4H-SiC (space group P63mc), Be on Si's site next to interstitial H, 4H polytype, charge 0, spin 1/2, on the quasi-cubic site of Si, about C1 symmetry, nucleus: Si with 4 C at 1.87 to 1.92 Å, 1.87 Å from the atom with the most spin by hybrid DFT (HSE06) (remark: the isotropic part lacks core polarization) → isotropic ²⁹Si hyperfine coupling a 24.3 MHz, axial ²⁹Si hyperfine coupling b (A∥ = a + 2b) -1.63 MHz
Si, Cu–Sn defect pair (Cu_i–Sn_Si), charge 0, spin 1/2, about C2v symmetry, nucleus: Si with 4 Si at 2.34 to 2.36 Å, 4.77 Å from the atom with the most spin, mean of 2 alike by hybrid DFT (HSE06) (remark: probably depends on the cell's size; the isotropic part lacks core polarization) → isotropic ²⁹Si hyperfine coupling a -52.9 MHz, axial ²⁹Si hyperfine coupling b (A∥ = a + 2b) -1.50 MHz